Computed values

WMoRhAg in Pmmm
functional: HSE06
bulk modulus: 257 GPa

Ga2PbBr6 in R3
functional: HSE06+D3
volume: 35.7 Å³ per atom

Ca2La2CuAgP4 in Cm
functional: MACE-MPA-0 (machine-learned potential)
remark: without LO-TO splitting
highest zone-center phonon: 273 cm⁻¹

SnGeSi in P3m1
functional: LDA
remark: without LO-TO splitting
highest zone-center phonon: 461 cm⁻¹

MgZn3Te2SSe in Amm2
functional: AK13
mean electronic relative permittivity: 5.547
long-wavelength refractive index (mean over directions): 2.355

TiMnAl2 in P4/mmm
functional: LDA
magnetic moment: 0.63 μB per atom

ScTi5W2Zn4 in I4/mmm
functional: PBEsol
remark: doubtful: the cell and its end members may not have kept one structure
energy of mixing from Ti3WZn2 and Sc3WZn2 in the P4/mmm structure: -29.29 meV/atom

Mg2Zn3CdS2Se4 in P1, -4.5% biaxial (100) strain at constant perpendicular cell length
functional: HSE06
calculated smallest direct gap: 3.048 eV
energy relative to the unstrained cell: 44.98 meV/atom
mean in-plane stress, positive in tension: -7.304 GPa

fluorite-type NiSi2, biaxially strained by -2.25% in the (110) plane
functional: r2SCAN
phonon-limited resistivity at 300 K: 11.2 μΩ cm
observed: unstrained NiSi2 (Fm-3m): resistivity = 50 μΩ cm

AgTlSiSe4 in I-4
functional: r2SCAN
volume: 26.5 Å³ per atom

K3Sc3Se2STe3 in Cm, +1.6% strain along the [100] axis, no transverse cell relaxation
functional: r2SCAN
static dielectric constant: 14.7

NaLi3Sr2O4 in Cm
functional: B3PW91
remark: doubtful: it includes the strain energy of another functional's geometry
energy of mixing from Na2SrO2 and Li2SrO2 in the P-3m1 structure: 21.55 meV/atom

Li2RaGeSe4 in I-42m, biaxially strained by -1.6% in the (001) plane
functional: r2SCAN
lowest optical phonon at the zone centre (negative if imaginary): 54.46 cm⁻¹

SbAlNP in P2221, on the lattice of GaAlNP
functional: LDA
density of states within about 0.2 eV of the Fermi level: 0.164 states/eV per atom

In4GaAsSb4 in Imm2, biaxially strained by +2.4% in the (001) plane
functional: PET-OMat-S (machine-learned potential)
remark: without LO-TO splitting
highest zone-center phonon: 187 cm⁻¹

MnCo5Pd2 in I4/mmm
functional: r2SCAN
remark: without LO-TO splitting
highest zone-center phonon: 295 cm⁻¹

TlCu3O2 in P2
functional: PBEsol+U
volume: 15.6 Å³ per atom

MnMo3S8 in R-3m
functional: r²SCAN+rVV10
calculated band gap: 0.00 eV

K2NbF4 in I4/mmm
functional: r²SCAN-L
density of states within about 0.2 eV of the Fermi level: 0.798 states/eV per atom

PF3 in Ama2, pressure: 1.5 GPa
functional: LDA
volume: 13.8 Å³ per atom

LaSbO3 in R3m
functional: r2SCAN
formation energy: -2.60 eV per atom

Ba10CaLa in I4/mmm, biaxially strained by +2% in the (100) plane
functional: mBEEF
calculated band gap: 0.00 eV

ordered Cd0.8Mg0.2S in R3m
functional: r2SCAN
density: 4.240 g/cm³
mean distance to the nearest neighbour: 2.515 Å
lattice constant a: 4.126 Å
lattice constant c: 50.53 Å
mean distance from the Mg site to its 4 nearest neighbours: 2.478 Å

Zn3SSe2 in P3m1
functional: LDA
volume: 20.7 Å³ per atom